Computed values

1. Li2MoCl6 (R-3, no. 148): HSE06 hybrid DFT calculated minimum vertical gap between the valence and conduction bands 1.57 eV
2. Mo5O12F3 (P1, no. 1): HSE06 hybrid DFT size of the largest magnetic moment inside any molybdenum atomic sphere 0.56 Bohr magnetons
3. SrRh2Zn3 (P6/mmm): r2SCAN meta-GGA wavelength of the reflectance dip 520 nm, reflectivity at the bottom of the spectral dip 42 %
4. Dy3CuSiS7 (P63): r2SCAN meta-GGA conduction-band density-of-states effective mass 1.2 m₀, effective density of states for electrons at T = 300 K 3.4e+19 cm⁻³, gap to the next-higher conduction band 0.53 eV, hole effective mass mp* 1.4 m₀, m*_DOS,h 2.3 m₀, effective density of states at the valence band edge at 300 K 9e+19 cm⁻³
5. La9CSb5O4 (P4/n, no. 85), antimony-121 Mössbauer spectra: r²SCAN+rVV10 average Mössbauer isomer shift (IS) referenced to InSb 1.19 mm/s
6. ZnNiGaO4 (C2/c, no. 15): r²SCAN+U total magnetic moment per atom 0.00 μ_B/atom
7. InGa4Bi (P6/mmm, no. 191): r2SCAN meta-GGA real part of the dielectric function at 633 nm -23, imaginary part of the relative permittivity at 633 nm 34
8. LaAuCd (P-62m): r2SCAN meta-GGA density of electronic states at εF 0.81 per eV per atom